Ni<sub>5</sub>Si<sub>3</sub> [P6<sub>3</sub>/mcm], temperature: 900, phases: crystal by r2SCAN -> volume of the crystal at 900 K, by ab initio dynamics 11.53 Å³ per atom
Pr<sub>7</sub>ScNi<sub>8</sub>Bi<sub>8</sub> [F-43m] by HSE06 -> density 9.26 g/cm³, energy above competing phases 12 meV/atom
half-Heusler ZrPdSn by r2SCANh -> energy of formation -0.93 eV/atom
La11CeAu12Bi16 [P-4] by HSEsol -> energy of formation -0.98 eV/atom
ordered CdSe<sub>0.75</sub>S<sub>0.25</sub> [Pmn2<sub>1</sub>] by r2SCAN -> net moment 0.00 μB/atom
Zr5Al2C3 [R-3m], neutral Al vacancy by r2SCAN -> change of the net moment by a vacancy 0.07 μB
Zr<sub>5</sub>Sb<sub>3</sub>O [P6<sub>3</sub>/mcm] by r2SCAN -> energy of formation -1.22 eV/atom
LiGeSbTe<sub>3</sub> [Cm] by r2SCAN+rVV10 -> volume 27.8 Å³/atom
Pt15RuSe16 [Fmmm] by r2SCAN -> bulk modulus 115 GPa
GdCoIn<sub>5</sub> [P4/mmm] by r2SCAN -> largest atomic moment 7.18 μB, magnetisation 0.00 T, size of the spin polarisation at Fermi level 0.00 %, lead of parallel spins over the best other order -23 meV per magnetic atom
Sc<sub>2</sub>OsSn [Fm-3m] by r2SCAN+rVV10 -> density 8.86 g/cm³, energy above competing phases 154 meV/atom, cohesive energy 5.55 eV/atom, states at Fermi level 0.31 per eV per atom
cubic Zn<sub>2</sub>Ti<sub>3</sub>O<sub>8</sub>, substitutional vanadium impurity at the titanium site by the study of a defect (r2SCAN, against HSE06's band edges) -> defect's formation energy in mid-gap, under the growth that favours it -0.32 eV, defect's formation energy in mid-gap on its cheapest site, under the growth that favours it -0.32 eV
Sc3Cu [Pnma] by r2SCAN+rVV10 -> energy of formation -0.13 eV/atom
Ruddlesden-Popper Sr<sub>3</sub>Cr<sub>2</sub>O<sub>7</sub> [I4/mmm] by r2SCAN -> net moment 0.00 μB/atom
Zr<sub>8</sub>CO<sub>3</sub> [C2/m], (11-1)-oriented surface by r2SCAN -> surface energy 1.75 J/m2
defect chalcopyrite ZnAl<sub>2</sub>Te<sub>4</sub> by a search for surface states (r2SCAN+rVV10) (remark: may differ on a face or cut of like energy) -> theoretical semilocal surface band gap 1.46 eV
GeSbTe3 [R3m] by r2SCAN+rVV10 -> energy of formation -0.06 eV/atom
Hf<sub>2</sub>NbSi<sub>2</sub> [P4/mbm] by r2SCAN -> mean surface energy of the equilibrium shape 2.34 J/m², flatness of the equilibrium shape 1.02, elongation of the equilibrium shape 1, sphericity of the equilibrium shape 0.96, formation energy of a 5 nm particle -0.548 eV per atom
Mg<sub>14</sub>CdZnO<sub>16</sub> [P4/mmm] by r2SCANh -> energy of formation -2.76 eV/atom
LiAcN [P4/nmm], (110) surface by r2SCAN (remark: on (110), C next to Ac, H to N) -> energy of CH4's fragments side by side in r2SCAN 0.23 eV
SrPd<sub>2</sub>Al<sub>5</sub> [Immm] by r2SCAN -> volume 18.9 Å³/atom
Ti4C2O [C2/m] by r2SCAN -> energy of formation -1.40 eV/atom
Mg<sub>8</sub>Hg<sub>8</sub>Zn<sub>16</sub>OS<sub>31</sub> [Cm] by r2SCANh -> energy of formation -0.99 eV/atom
HfMoN<sub>2</sub> [Pmmn] by r2SCAN -> net moment 0.00 μB/atom